DFT results

| compound | case | theory | remark | cation Bader charge averaged over cation layer 1 on both sides (layer 1 = outermost) [e] | cation Bader charge averaged over cation layer 2 on both sides (layer 1 = outermost) [e] | cation Bader charge averaged over cation layer 3 on both sides (layer 1 = outermost) [e] | cation Bader charge averaged over cation layer 4 on both sides (layer 1 = outermost) [e] | cation Bader charge averaged over cation layer 5 on both sides (layer 1 = outermost) [e] | cation Bader charge averaged over cation layer 6 on both sides (layer 1 = outermost) [e] |
|---|---|---|---|---|---|---|---|---|---|
| free-standing rs-AlN(110) (bulk space group Fm-3m, thickness of 16 cation layers) | zero adsorbate coverage | r2SCAN+rVV10 | not checked against measurements | 2.29 | 2.46 | 2.47 | 2.47 | 2.47 | 2.47 |